DFT results

Al₂In₃N₈Sc₃ (P2/m) by r2SCAN => calculated band-gap energy 2.40 eV
ordered Si₀.₂₅Ge₀.₇₅O₂ (P-4), biaxial ε∥ = -2.4%, (001) plane by r2SCAN50 => calculated band-gap energy 10.11 eV